First-principles data

Crystal	Symmetry	Method	Result
monoclinic K2ThPbSeS3	No. 6	PET-OMat-S (machine-learned potential)	softest optical mode frequency at q = 0 (negative if unstable) 42.13 cm⁻¹
rhombohedral ZnIn4As4Se	No. 160	r²SCAN	softest optical mode frequency at q = 0 (negative if unstable) 31.64 cm⁻¹; κ_l,avg (300 K) 8.698 W m⁻¹ K⁻¹; κ_L perpendicular to c at 300 K 8.995 W m⁻¹ K⁻¹; average lattice thermal conductivity of the isotopically pure crystal at 300 K 8.742 W m⁻¹ K⁻¹